{"formula": "elementary step Si2Cl6* → SiCl2SiCl3* + Cl* on Mo3Si(110) (Si termination) with CO pre-adsorbed at 3.0 per nm²", "case": "1.35 nm² surface supercell", "xc": "harmonic transition-state theory on RPBE//rev-vdW-DF2", "remark": "DFT didn't follow the whole path; may be too fast, as any rise to the separated fragments isn't counted; the reactant is unbound in this method, so this means little", "log10 k_fwd (s⁻¹) at 200 °C": 3.7, "log10 k_fwd (s⁻¹) at 300 °C": 5.1, "log10 k_fwd (s⁻¹) at 400 °C": 6.0}